With DD-r2SCAN, we obtain for interstitial Ti in monoclinic HfO2 (P21/c) (net spin 1 μB at charge +1 and 0 μB at charge 0) (remark: the spin is unsure; the host also self-traps holes; such values missed their lab check) a luminescence band width at 0 K for capture of a hole by the defect with charge 0 of 0.47 eV. Calculations on Sn on Si's site next to a vacancy of Si in diamond cubic Si (Fd-3m) (net spin 1 μB at charge +1 and 2 μB at charge 0) with DD-r2SCAN (remark: it has rearranged away from the named sites; the spin is unsure; such values missed their lab check) yield a free-to-bound emission linewidth at 0 K (electron capture in charge state +1) of 0.07 eV and a luminescence band width at 0 K for capture of a hole by the defect with charge 0 of 0.06 eV. With HISS, we obtain for the Co interstitial (Co_i) in 4H-SiC (total spin moment of 2 μB in the +1 charge state and 1 μB in the 0 charge state, with a metastable structure in the +1 charge state) (remark: one charge is never the lowest (negative U); such values missed their lab check) a free-to-bound emission linewidth at 0 K (electron capture in charge state +1) of 0.35 eV and a luminescence band width at 0 K for capture of a hole by the defect with charge 0 of 0.34 eV. With r2SCAN, we obtain for interstitial Ir in beta-Si3N4 (P63/m) (net spin 1 μB at charge 0 and 0 μB at charge -1) (remark: such values missed their lab check) a free-to-bound emission linewidth at 0 K (electron capture in charge state 0) of 0.46 eV.